C5H8N4O6 in P-1 by r2SCAN+rVV10 shifted to the HSE06 gap → absorption threshold for vertical transitions at α = 1 μm⁻¹ 3.19 eV, calculated absorption onset relative to the band gap 0.03 eV, absorption threshold for vertical transitions at α = 10 μm⁻¹ 3.22 eV, optical absorption coefficient for vertical transitions at a wavelength of 589 nm 0.00 per μm, ideal solar cell efficiency η (thickness L = 0.5 μm, direct absorption) 2.8 %
MgPtCu<sub>4</sub> in F-43m, No. 216 by DFT (r2SCAN) → density of states at the Fermi energy 0.35 per eV per atom
MoNi2Pt6 in C2/m by DFT (r2SCAN) → Mo 4d PDOS at E<sub>F</sub> (states/eV/Mo atom) 0.90, Ni 3d PDOS at E<sub>F</sub> (states/eV/Ni atom) 0.91, Pt 5d PDOS at E<sub>F</sub> (states/eV/Pt atom) 0.75
La<sub>3</sub>MgO in Cmmm, No. 65 by r2SCAN+rVV10 → real part of the dielectric function at 633 nm -9.4, imaginary part of the dielectric function at 633 nm 16
YbGa<sub>2</sub>Al<sub>2</sub> in I4/mmm, No. 139 by DFT (r2SCAN) → Fermi-level DOS including spin-orbit effects 0.42 per eV per atom
CoSb2-type RhP<sub>2</sub> by DFT (r2SCAN) → shear modulus μ 119 GPa, tensile modulus 293 GPa, Poisson coefficient 0.23, ρ 6.04 g/cm3, K 180 GPa, elastic anisotropy index Aᵁ 0.53 [experiment: density 6.12 g/cm³ (arsenopyrite, 298 K)]
Ti12Sn3Bi in Pmmm by DFT (r2SCAN) → volume 18.4 Å3/atom
Ba5MnN5 in C2/m by DFT (r2SCAN) → electron effective mass along [101] 4.2 m₀, m<sub>e</sub>* along b 5.5 m₀, effective electron mass at 6° to the [10−1] direction 6.5 m₀